HSE06 on r2SCAN geometries gives an O atom (bonded to 2 Ga and 2 Zn; 2.84 Å from the defect) at an O vacancy holding one H (charge +1; as H on metal; the missing O was bonded to 1 In and 2 Ga; nearest metals Ga at 1.9 Å, In at 2.1 Å, Ga at 2.4 Å, Zn at 2.8 Å and In at 3.6 Å) in amorphous In-Ga-Zn oxide (In:Ga:Zn = 1:2:1) (remark: such values missed their lab check; a learned potential made the glass) a ¹⁷O NMR quadrupolar coupling parameter C_Q of -1.36 MHz.
r2SCAN meta-GGA predicts that an O atom (bonded to 2 Ga and 1 Zn; 3.30 Å from the defect) at an O vacancy (charge 0; the missing O was bonded to 2 In and 2 Ga; nearest metals Ga at 1.8 Å, In at 1.9 Å, Ga at 2.4 Å, In at 2.6 Å and Ga at 3.4 Å) in InGaZnO$_4$ (amorphous, low density, 5.53 g/cm³) (remark: such values missed their lab check; a learned potential made the glass) has a ¹⁷O NMR quadrupolar coupling parameter C_Q of 4.53 MHz and an asymmetry η$_Q$ of the quadrupole coupling tensor of 0.58.
r2SCAN meta-GGA predicts that an O atom (bonded to 2 Ga and 1 Zn; 3.52 Å from the defect) at interstitial H (charge +1; as a hydroxyl; nearest metals Zn at 2.4 Å, Zn at 2.4 Å, Zn at 2.6 Å, Ga at 2.7 Å and Zn at 2.7 Å) in amorphous Ga-Zn-O with Ga:Zn = 1:1 (remark: such values missed their lab check; a learned potential made the glass; includes a lasting rearrangement of the glass) has a ¹⁷O NMR quadrupolar coupling parameter C_Q of 5.92 MHz and an asymmetry η$_Q$ of the quadrupole coupling tensor of 0.51.
HSE06 on r2SCAN geometries gives an O atom (bonded to 4 Zn; 3.18 Å from the defect) at an O vacancy holding two H (charge +2; as one H on metal and a hydroxyl; the missing O was bonded to 2 Ga and 1 Zn; nearest metals Ga at 1.7 Å, Zn at 2.0 Å, Ga at 2.9 Å, Zn at 3.0 Å and Ga at 3.3 Å) in amorphous Ga-Zn-O with Ga:Zn = 1:5 (remark: such values missed their lab check; a learned potential made the glass) a ¹⁷O NMR quadrupolar coupling parameter C_Q of 2.36 MHz.
LAK on r2SCAN geometries gives an O atom (bonded to 3 Ga; 2.56 Å from the defect) at an O vacancy (charge 0; the missing O was bonded to 3 Ga; nearest metals Ga at 1.7 Å, Ga at 1.7 Å, Ga at 2.1 Å, Ga at 3.1 Å and Ga at 3.2 Å) in amorphous Ga2O3 (remark: such values missed their lab check; a learned potential made the glass) a ¹⁷O NMR quadrupolar coupling parameter C_Q of 5.01 MHz.
r2SCAN meta-GGA gives an O atom (bonded to 2 In, 1 Ga and 1 Zn; 2.64 Å from the defect) at interstitial H (charge +1; as a hydroxyl; nearest metals In at 2.7 Å, Zn at 2.9 Å, In at 3.0 Å, Zn at 3.0 Å and In at 3.0 Å) in a-InGaZnO (In:Ga:Zn = 2:2:1) (remark: such values missed their lab check; a learned potential made the glass; includes a lasting rearrangement of the glass; the sign means little, as η is near 1) a ¹⁷O NMR quadrupolar coupling parameter C_Q of 2.00 MHz and an asymmetry η$_Q$ of the quadrupole coupling tensor of 0.90.
LAK on r2SCAN geometries predicts that an O atom (bonded to 4 In; 3.39 Å from the defect) at an O vacancy holding one H (charge +1; as H on metal; the missing O was bonded to 1 In, 2 Ga and 1 Zn; nearest metals Ga at 1.8 Å, Zn at 1.8 Å, In at 2.2 Å, Ga at 2.9 Å and In at 3.7 Å) in a-InGaZnO (In:Ga:Zn = 2:1:1) (remark: such values missed their lab check; a learned potential made the glass) has a ¹⁷O NMR quadrupolar coupling parameter C_Q of 2.80 MHz.
HSE06 on r2SCAN geometries predicts that an O atom (bonded to 2 In and 1 Ga; 3.56 Å from the defect) at an O vacancy (charge 0; the missing O was bonded to 2 In and 1 Ga; nearest metals In at 1.8 Å, Ga at 1.8 Å, In at 2.5 Å, Ga at 3.6 Å and Ga at 3.6 Å) in amorphous In-Ga oxide (In:Ga = 1:2) (remark: such values missed their lab check; a learned potential made the glass) has a ¹⁷O NMR quadrupolar coupling parameter C_Q of 5.59 MHz.
HSE06 on r2SCAN geometries predicts that an O atom (bonded to 1 Ga and 2 Zn; 2.87 Å from the defect) at interstitial H (charge -1; as H on metal; nearest metals Zn at 1.7 Å, Ga at 1.8 Å, Ga at 2.7 Å, Zn at 2.8 Å and Zn at 3.0 Å) in amorphous Ga-Zn oxide (Ga:Zn = 1:2) (remark: such values missed their lab check; a learned potential made the glass; usually not the lowest form at this charge; includes a lasting rearrangement of the glass) has a ¹⁷O NMR quadrupolar coupling parameter C_Q of 4.36 MHz.
HSE06 on r2SCAN geometries gives an O atom (bonded to 4 Zn; 3.46 Å from the defect) at an O vacancy holding two H (charge +2; as one H on metal and a hydroxyl; the missing O was bonded to 4 Zn; nearest metals Zn at 1.7 Å, Zn at 2.0 Å, Zn at 2.2 Å, Zn at 2.6 Å and In at 3.1 Å) in amorphous In-Zn-O with In:Zn = 1:5 (remark: such values missed their lab check; a learned potential made the glass; includes a lasting rearrangement of the glass) a ¹⁷O NMR quadrupolar coupling parameter C_Q of -1.21 MHz.
HSE06 on r2SCAN geometries predicts that an O atom (bonded to 1 In, 1 Ga and 1 Zn; 2.86 Å from the defect) at an O vacancy holding one H (charge -1; as H on metal; the missing O was bonded to 1 In and 3 Zn; nearest metals Zn at 1.7 Å, Zn at 1.9 Å, In at 2.0 Å, Zn at 2.1 Å and Zn at 3.3 Å) in a-InGaZnO (In:Ga:Zn = 3:1:2) (remark: such values missed their lab check; a learned potential made the glass; it may ionize in a larger cell; metals trap two of the electrons, and in HSE06 such forms are almost never as stable as charge +1) has a ¹⁷O NMR quadrupolar coupling parameter C_Q of 5.75 MHz.
r2SCAN with semicore states gives an O atom (bonded to 2 In and 2 Zn at 2.00 to 2.19 Å) in amorphous In-Zn-O with In:Zn = 2:1 (pristine structure from quench run 4) (remark: such values missed their lab check; a learned potential made the glass; the sign means little, as η is near 1) a ¹⁷O NMR quadrupolar coupling parameter C_Q of -2.36 MHz.